{"formula": "MgSiO3 perovskite", "case": "W(Mg) center, 1 in every 8 substituted", "xc": "mBEEF", "net magnetic moment of the simulation cell (spin only) [Bohr magnetons]": 1.999, "max. atomic spin moment ms [Bohr magnetons]": 1.573}
{"formula": "Tl2MnSiSe4", "sg": "I-42m", "xc": "r2SCAN", "remark": "not the ground state", "magnetic moment per atom [Bohr magnetons per atom]": 0.6}